DFT results

When a substitutional Sn impurity at the Al site (Sn_{Al}) in T2-MgAl2C2 (1-in-12 replacement) is calculated with PBEsol, the a-axis length is 3.410 Å, the lattice parameter c is 5.838 Å, the mean dopant-site bond length (CN = 4) is 2.209 Å and the volumetric strain based on volume per atom is 3.216 %.
We ran PBE on the SnSiO4 (010) surface (Cmmm) (film thickness 12.7 Å) and found that its EA is 5.52 eV.
We ran PBE on the W3GeSi5 (010) surface (Imm2) (film thickness 19.5 Å) and found that its electronic DOS in a window of about ±0.2 eV centered on the Fermi energy is 0.364 states/eV per atom.
When a substitutional In impurity at the Zn site (In_{Zn}) (next to 1 Se and 3 Te) in Zn2SeTe (R3m) (1-in-14 replacement) is calculated with LDA, the calculated largest Eg near the Fermi energy is 0.232 eV and the calculated highest occupied to lowest unoccupied eigenvalue gap is 0.000 eV. Experiment gives undoped ZnSe0.5Te0.5 (alloy, F-43m) a band gap of 2.3 eV.
We ran LDA on PdCoNi5AgIn4 (Pmm2) (remark: doubtful: it includes the strain energy of another functional's geometry) and found that its enthalpy of formation is 0.11 eV per atom.
We ran PBE on the Zn2CdS3 (100) surface (Cmc21) (film thickness 11.9 Å) and found that its EA is 4.10 eV.
When the γ-yttrium disilicate (010) surface (P21/c) (film thickness 5.4 Å) is calculated with MACE-MPA-0+D3(BJ) (machine-learned potential), the E_surf is 1.33 J/m².
When a neutral Al vacancy (next to 1 As and 3 P) in Al2PAs (P3m1) (36-atom cell) is calculated with PBEsol (remark: doubtful: the moment doesn't fit the electron count, so bands are partly filled on this k-mesh), the calculated largest Eg near the Fermi energy is 1.539 eV and the calculated highest occupied to lowest unoccupied eigenvalue gap is 0.000 eV.
When a substitutional Te impurity at the I site (Te_{I}) in MoPI (P63mc) (1-in-8 replacement) is calculated with r2SCAN+rVV10, the substitutional energy is -0.45 eV.
When the FeB-type titanium monosilicide (001) surface (Pnma) (film thickness 5.0 Å) is calculated with PBEsol, the mean distance to the closest neighbouring atom is 2.455 Å, the slab thickness between the outermost nuclei is 4.315 Å and the minimum atomic pair distance r_min is 2.373 Å.
When a (001)-oriented slab of chromium dioxide (CrO2) (thickness of about 7 Å, with substitution of the outermost O by S) is calculated with PBEsol, the mean distance to the closest neighbouring atom is 1.875 Å, the vertical height h between the lowest and highest atoms is 7.414 Å and the minimum distance d_min from a substitution site to any atom in the rest of the slab is 2.046 Å.
When a substitutional Pb impurity at the Na site (Pb_{Na}) in NaIO2F2 (Cmcm) (1-in-4 replacement) is calculated with LDA (remark: doubtful: it includes the strain energy of another functional's geometry), the substitutional energy is 2.41 eV.
We ran PET-OMat-S+D3(BJ) (machine-learned potential) on Sb2SSeI2 (P21/m) and found that its arithmetic mean of the Voigt and Reuss shear moduli is 11.45 GPa and its isotropic Young's modulus in the Voigt–Reuss–Hill (VRH) scheme is 29.01 GPa.
When Ga substituting for Pb (7-fold site) in SrCa2MgPb2 (Pmn21) (25% Ga) is calculated with HSEsol, the calculated highest occupied to lowest unoccupied eigenvalue gap is 0.000 eV.
We ran PBEsol on a substitutional Zn impurity at the Co site (Zn_{Co}) in Ca2Co2O5 (Pbam) (1-in-8 replacement) and found that its electronic DOS in a window of about ±0.4 eV centered on the Fermi energy is 0.555 states/eV per atom, its spin polarisation in the vicinity of the Fermi level is -64.62 %, its total spin magnetic moment of the cell is 16.04 Bohr magnetons and its largest atomic spin magnetic moment is 1.703 Bohr magnetons.
When Na4SiGeS5O (Cm) is calculated with SevenNet-l3i5 (machine-learned potential), the arithmetic mean of the Voigt and Reuss shear moduli is 10.53 GPa, the isotropic Young's modulus in the Voigt–Reuss–Hill (VRH) scheme is 27.93 GPa, the maximum zone-centre phonon frequency ω_max of the modelled cell is 718.0 1/cm, the ΔH_mix relative to Na4SiGeO6 (Cm) and Na4SiGeS6 (Cm) is -7.623 meV per atom, the Poisson's ratio νH in the Hill approximation is 0.327 and the polycrystalline longitudinal sound velocity is 4.327 km s⁻¹.
We ran PBE on GeSi6C6Sn (Cm) and found that its electronic DOS in a window of about ±0.4 eV centered on the Fermi energy is 0.130 states/eV per atom.
We ran PBE on a neutral In-on-Cd antisite in spinel CdIn2O4 (Fd-3m) (28-atom cell, from the pure elements) and found that its formation energy E_f is -0.44 eV.
When the RuPt4 (001) surface (Immm) (film thickness 6.9 Å) is calculated with PBEsol, the E_surf is 2.12 J/m².
We ran SCAN on a (001) slab of periclase (magnesium oxide) (film thickness 4.3 Å) and found that its ionization potential is 5.51 eV. As measured, MgO (Fm-3m) has an ionisation energy of 6.7 eV (MIES).
When the Au2CuSn3 (10-10) surface (P-3m1) (film thickness 3.7 Å) is calculated with r2SCAN (remark: doubtful), the electronic DOS in a window of about ±0.2 eV centered on the Fermi energy is 0.574 states/eV per atom.
When the TaNb3 (110) surface (Fm-3m) (film thickness 4.7 Å) is calculated with PBE, the E_surf is 2.18 J/m².
When nickel monosilicide (NiSi) (Pmmn) is calculated with r2SCAN, the electronic DOS in a window of about ±0.2 eV centered on the Fermi energy is 0.253 states/eV per atom and the Fermi-surface average of vF is 6.039 10⁵ m/s.
When YSc2AlN4 (R3m) is calculated with MACE-MPA-0 (machine-learned potential), the arithmetic mean of the Voigt and Reuss shear moduli is 127.4 GPa, the isotropic Young's modulus in the Voigt–Reuss–Hill (VRH) scheme is 312.2 GPa, the C11 is 364.6 GPa, the C12 is 115.6 GPa, the C13 is 82.62 GPa and the C33 is 415.9 GPa.